First-principles data

sapphire (aluminium oxide), cobalt incorporated on the aluminum sublattice, charge state -1, 3 unpaired electrons
functional: GGA-PBEsol
separation between the cobalt atom and each of its 3 nearest oxygen atoms: 1.95 Å
stretching force constant between cobalt and each of its 3 nearest oxygen atoms: 7.1 eV/Å²
d(Co–O) for the 4th–6th nearest O atoms: 2.13 Å
Co–O stretching force constant for the 4th to 6th nearest O atoms: 2.3 eV/Å²